LAK on r2SCAN geometries run on underdense amorphous InGaZnO4 of density 5.24 g/cm³, hydroxyl's O at interstitial H (charge -1; with two electrons trapped on metals) (remark: such values missed their lab check; a learned potential made the glass; some sites may ionize in a larger cell; some sites aren't minima in HSE06; most sites include a lasting rearrangement of the glass; most sites are probably less stable than at charge +1) finished: size of the quadrupole coupling C_Q of ¹⁷O (mean over the 7 sites where it's bonded to 1 In and 1 Zn) = 6.74 MHz, size of the quadrupole coupling C_Q of ¹⁷O (mean over the 4 sites where it's bonded to 1 In and 2 Zn) = 6.24 MHz
HSE06 on r2SCAN geometries run on a-InGaO (In:Ga = 1:1), hydroxyl's O at interstitial H (charge +1) (remark: such values missed their lab check; a learned potential made the glass; some sites include a lasting rearrangement of the glass) finished: size of the quadrupole coupling C_Q of ¹⁷O (mean over the 5 sites where it's bonded to 3 In) = 4.88 MHz, size of the quadrupole coupling C_Q of ¹⁷O (mean over the 9 sites where it's bonded to 1 In and 1 Ga) = 5.99 MHz